DFT results

Si(100)-(2×1):Cl with one Cl on each dimer atom, etch step (*Si)2SiCl2 + Cl(g) → (*Si)SiCl3 + *Si• (Cl• breaking the Si-Si back bond; once the site has reacted with 1 Cl2), surface unit cell of 1.18 nm² by r2SCAN+rVV10 (remark: includes the strain of a crowded layer; without the halogen atom's spin-orbit coupling) => zero-point energy change upon adsorption prior to reaction 0 eV